First-principles data

Task: estimate the HSE06 result for the (11-20) facet of ordered Hf₁.₅Zr₀.₅BiAs (P3m1, no. 156) (7.8 Å thick).
Answer: calculated bandgap 0.00 eV

Q: What does HSE06 give for the (100) surface of BaSrCdPBi (Cmc21) (9.2 Å film)?
A: The calculated bandgap is 0.81 eV.

Task: estimate the HISS result for TiIn₃ (I4/mmm, no. 139).
Answer: calculated bandgap 0.00 eV

Task: estimate the HSE06 result for the (10-11) facet of Na₂ThP₂ (P-3m1, no. 164) (10.1 Å thick).
Answer: calculated bandgap 1.86 eV

Q: What does HSE12s give for TiRu₂Ni₃Al₄ (P4mm, no. 99)?
A: The calculated bandgap is 0.00 eV.

Task: estimate the HSE06 result for the (11-20) surface of Cs2Y2S3Te (P3m1) (10.3 Å film).
Answer: calculated bandgap 2.40 eV

Task: estimate the HSE06 result for MoAlSb (I4mm, no. 107).
Answer: calculated bandgap 0.00 eV

Q: What does BEEF-vdW give for the (100) facet of CoNbGe₂ (P4/nmm, no. 129) (12.9 Å thick)?
A: The calculated bandgap is 0.00 eV.